First-principles data

TiN(100) [Fm-3m] on top of Mg<sub>3</sub>Sb<sub>2</sub>(0001) [P-3m1] by r2SCAN+rVV10 (remark: this method failed a lab check: work of separation) → work of separation 0.871 J/m²
TaNi<sub>2</sub>(112) [I4/mmm] on top of Au(100) [Fm-3m], coincidence cell 3 by r2SCAN+rVV10 → work of separation 3.62 J/m², shortest distance across 2.56 Å, contact potential -1.24 eV